{"formula": "Os1 Sb2", "sg": "Pnnm, no. 58", "xc": "WC", "calculated smallest direct gap [eV]": 0.736}
{"formula": "SnZrSe4", "sg": "I-4", "xc": "GLLB-SC", "CBM effective mass [m₀]": 0.62}